According to r2SCAN, SrMgCu (Pnma) has an energy span of the middle 80% of the occupied copper d-projected density of states of 0.36 eV.